Pb1 Se3 Te2 Zn4 (space group Cm) by r²SCAN -> V/N 27.4 A^3/atom
Cd1 La1 Mg1 Zn2 (space group I-4m2), on the lattice of MgLaZn2In by LDA -> calculated band gap 0.00 eV
ordered Cd$_{0.2}$Zn$_{0.8}$S (space group R3m), on the lattice of CdZn4Se5 by HSE06 -> average nearest-neighbour interatomic distance 2.472 Å, S-site bond length averaged over the 4 nearest neighbours 2.508 Å
Pb4MgS5 (space group R-3m) by PET-MAD-S 1.6 (machine-learned potential) -> formation energy from the elements -0.87 eV per atom